Computed values

compound	system	method	remark	Gibbs free energy of reaction at 25 °C [kJ mol⁻¹]
process H$_2$O + SiH$_2$(GeH$_3$)$_2$ → SiH(OH)(GeH$_3$)$_2$ + H$_2$ in the aqueous phase	in pure water, 1 M undissociated molecules, continuum solvation only	ωB97M-V/C-PCM//B3LYP-D4	checked against only a few measurements	-51.6